DFT results

r2SCAN+rVV10 predicts that atomic H adsorbed on α-cristobalite SiO2(101) with 4.9 Si-CH3 per nm² (coverage 0.61 per nm²) (remark: not checked against measurements; at best metastable, as a reacted form is lower in r2SCAN+rVV10) has an energy of adsorption, negative when adsorption is favorable of -0.10 eV and an adsorption energy relative to ½ H₂ of 2.23 eV. optB88-vdW//rev-vdW-DF2 gives Al(MeCp)(CH3)2 adsorbed on Al/Sc-terminated Al3Sc(111) (remark: the same calculation in rev-vdW-DF2 missed its lab check; some starts fell apart, so it may be short-lived) an E_ad (negative = bound) of -1.60 eV and a formation energy (reference species: Al(s), CH₄(g), H₂(g)) of 5.82 eV. rev-vdW-DF2//r2SCAN+rVV10 predicts that Hf(NMe2)4 adsorbed on bare monoclinic HfO2(001) (coverage 0.95 per nm², intact) (remark: not checked against measurements; partly dissociated, with a bond stretched by over 18%; the clean slab may have lower forms) has an energy of adsorption, negative when adsorption is favorable of -4.35 eV. rev-vdW-DF2 predicts that PtF4 adsorbed on Si-terminated PtSi(011) (axes b < a < c) (remark: this method missed its lab check) has an E_ad (negative = bound) of -5.53 eV and a formation energy (reference species: Pt(s), HF(g), H₂(g)) of 0.26 eV. r2SCAN+rVV10//rev-vdW-DF2 gives SiI3OC(CH3)(CHC(CH3)(O)) adsorbed on Ru/Si-terminated CsCl-type RuSi(110) (remark: the same calculation in rev-vdW-DF2 missed its lab check; a lower, chelated state may have been missed) an E_ad (negative = bound) of -1.76 eV and a formation energy, gas references CH₄, H₂O, SiH₄, HI and H₂ of 1.73 eV. r2SCAN+rVV10//rev-vdW-DF2 gives MoO2Cl2 adsorbed on Si-terminated tetragonal MoSi2(112) precovered with 12.1 O per nm² (1.24 nm² cell) (remark: the same calculation in rev-vdW-DF2 missed its lab check on clean surfaces; the surface itself rearranges; an adsorbed state may be short-lived; it may split as it lands; the layer has a lower arrangement that the search missed; may include a further rebuilding of the surface) an E_ad (negative = bound) of -1.60 eV. r2SCAN+rVV10 gives imidazole adsorbed on hydroxylated α-Al2O3(0001), with 15.3 bridging OH per nm² (coverage 0.73 per nm², intact) (remark: not checked against measurements) an energy of adsorption, negative when adsorption is favorable of -0.69 eV. rev-vdW-DF2 predicts that CH₃OH adsorbed on Br-precovered Mo(110) with 5.3 Br atoms per nm² (1.12 nm² cell) (remark: this method missed its lab check on clean surfaces; the layer rearranges into a higher form than its reference, and a lower one may exist) has an E_ad (negative = bound) of -0.66 eV and a weakening of adsorption relative to the clean surface (positive if weaker) of 0.18 eV.